First-principles data

Al<sub>7</sub>BN<sub>8</sub> [Cm, monoclinic], point defect Ir<sub>Al</sub>, an ordered alloy, on the 4b site with 4 N neighbours at a mean 1.90 Å | r2SCAN (remark: this charge state isn't settled) | nearest-neighbour distance d<sub>NN</sub> of Ir (neighbour: N), charge 0 2.08 angstrom | displacement of Ir from the lattice site in charge state 0 0.29 angstrom
monoclinic HfO<sub>2</sub> [P2<sub>1</sub>/c, monoclinic], Sc<sub>Hf</sub>-H<sub>i</sub> pair, charge -1, spin 1/2, about C1 symmetry, nucleus: O with 1 H at 0.99 Å, 1 Sc at 2.12 Å and 2 Hf at 2.19 to 2.21 Å, 2.19 Å from the atom with the most spin | r2SCAN on HSE06 geometries (remark: this charge is never the stable one) | ¹⁷O quadrupolar coupling constant C<sub>Q</sub> -6.17 MHz | atomic spin population (Voronoi partitioning) 0.053 electrons
Ni<sub>2</sub>Si [Pnma, orthorhombic], point defect Nb<sub>i</sub> | PBEsol on r2SCAN geometries (remark: not checked against measurements; the whole cell distorts, so it may depend on the cell's size; it pushes an atom of Ni off its site) | E<sub>sol</sub>(Nb) vs. bulk Nb 3.88 eV
wurtzite AlN [P6<sub>3</sub>mc, hexagonal], Hf<sub>Al</sub>-N<sub>i</sub> pair, charge 0 | r2SCAN | Bader atomic charge at a single N site (distance to defect centre: 1.0 Å) -1.44 e | Bader atomic charge at a single N site (distance to defect centre: 1.5 Å) -1.44 e | Bader atomic charge at a single N site (distance to defect centre: 2.3 Å) -2.23 e | Bader atomic charge at a single Al site (distance to defect centre: 2.4 Å) 2.43 e | Bader atomic charge at a single N site (distance to defect centre: 2.4 Å) -2.19 e | Bader atomic charge at a single Al site (distance to defect centre: 2.5 Å) 2.39 e
clean Ir(111) surface, C atom (bonded to 2 H, N and C; one of 2 alike) of intact adsorbed HNEt2, coverage 0.98 per nm² | RPBE ΔSCF on r2SCAN+rVV10 geometries (remark: its lab check passed, but had no case like this) | binding energy of the C 1s photoemission line (zero at the Fermi level, calibrated using one measured line) 285.38 eV
phosphosilicate glass with one P to eight Si (modelled as Si32P4O74), reaction P-O + CH3OH → P-OCH3 + H-O of one molecule with one P-O bond, lowest found in a search over such bonds | rev-vdW-DF2 on r2SCAN+rVV10 geometries (remark: the same calculation in r2SCAN+rVV10 missed its lab check on reaction energies; the glass is a bond-switching model) | reaction energy relative to the gas-phase molecule and the pristine glass (negative = exothermic) -0.74 eV
clean Al(111) surface, C atom (bonded to 2 F, and to 2 Al of the surface) of intact adsorbed CF2, coverage 0.91 per nm² | RPBE ΔSCF on r2SCAN+rVV10 geometries (remark: its lab check passed, but had no case like this; at best metastable, as a reacted form is lower) | binding energy of the C 1s photoemission line (zero at the Fermi level, calibrated using one measured line) 286.03 eV
(100) germanium with a 2×1 dimer reconstruction and every dimer atom singly H-terminated, etch step (*Ge)2(*GeH)Ge• + HCl(g) → (*Ge)2(*GeH)GeCl + H(g) (the dangling bond taking Cl from HCl), 1.28 nm² cell | r2SCAN+rVV10 | Ge-Cl distance at the transition state (a bond that the reaction forms) 2.27 Å | chlorine–hydrogen separation in the transition state for the bond that breaks 1.89 angstrom | lower bound on the imaginary frequency of the transition state 455 cm^-1
HfSiO<sub>4</sub> [I4<sub>1</sub>/amd, tetragonal], point defect Ge<sub>Hf</sub>, charge +1, spin 1/2, about C1 symmetry, nucleus: O with 1 Si at 1.61 Å and 2 Hf at 2.11 to 2.24 Å, 2.61 Å from the atom with the most spin | r2SCAN on HSE06 geometries | ¹⁷O quadrupolar coupling constant C<sub>Q</sub> -1.90 MHz | atomic spin population (Voronoi partitioning) 0.058 electrons
TiAl<sub>3</sub> [I4/mmm, tetragonal], iodine diffusing interstitially, at rest I takes a site of Al and pushes that atom out, at the highest saddle for diffusion within the (001) plane, I next to 5 Al and 3 Ti, host Al displaced off the lattice sites | r2SCAN | net Bader charge of iodine -1.82 e | V<sub>Bader</sub>(I) 28.5 Å3
monoclinic ZrO2 [P21/c], Au on Zr's site, charge -2, spin 1/2, about C1 symmetry, nucleus: O with 1 Au at 2.09 Å and 3 Zr at 2.09 to 2.24 Å, 2.09 Å from the atom with the most spin | r2SCAN on HSE06 geometries (remark: in a test radical the isotropic part was over 25% off the all-electron value) | isotropic part of the ¹⁷O hyperfine tensor -51.0 MHz | electron–nuclear dipolar coupling constant T for ¹⁷O (A∥ = A<sub>iso</sub> + 2T) -12.9 MHz
Cu(dmap)2 adsorbed on Al/Cu-terminated η2-CuAl(001) (axes b < c < a), dmap: 1-dimethylamino-2-propoxide | rev-vdW-DF2 (remark: this method missed its lab check on binding energies) | harmonic-oscillator adsorption free energy at 10 Pa, 200 °C -3.41 eV | harmonic-oscillator adsorption free energy at 10 Pa, 300 °C -3.10 eV | harmonic-oscillator adsorption free energy at 10 Pa, 400 °C -2.78 eV
W substituting for Si at the coincidence interface of C54 TiSi2(001) with Ru(0001), one solute atom per 0.79 nm², matched at 1:3 surface cells, rotated by 29.9°, Ru strained by 2% and 1.4%, with a the shortest axis and c the longest | RPBE (remark: the same calculation in r2SCAN missed its lab check; an idealized interface, with no sites tried inside the Ru; the conductor would break within itself first) | Rice-Wang change in cleavage work per impurity atom (negative when embrittling), impurity left on the Ru side of the cleaved interface 0.82 eV
AlSb [F-43m, cubic], point defect Mn<sub>i</sub> | HSE06 (remark: a lower state may be missing; this method missed its lab check) | max. stable charge state q 2 e
amorphous Ga-Zn oxide (Ga:Zn = 2:1), O atom (bonded to 3 Ga; 2.47 Å from the defect) at an O vacancy holding one H (charge +1; as H on metal; the missing O was bonded to 3 Ga; nearest metals Ga at 1.6 Å, Ga at 2.2 Å, Ga at 2.7 Å, Zn at 3.2 Å and Ga at 3.5 Å) | r2SCAN (remark: not checked against measurements; a learned potential made the glass; without the cell's charged background, about 0.2 eV higher per unit of positive charge; with the core hole its sign may differ) | initial-state O 1s core-level binding energy shift relative to the O average in the defect-free film 0.41 eV | O 1s BE shift (initial state only, same atom, defective minus pristine) -0.33 eV
2H-MoSe<sub>2</sub> (P63/mmc) with 6.25% of the Se atoms replaced by I (2.0×10²¹ cm⁻³), bulk layered crystal, periodic array of neutral dopants, at the undoped r2SCAN+rVV10 lattice, no spin-orbit coupling | TASK on r2SCAN+rVV10 geometries (remark: not checked against measurements; one dopant per cell can't show mixed charge states) | number of free electrons per dopant atom 1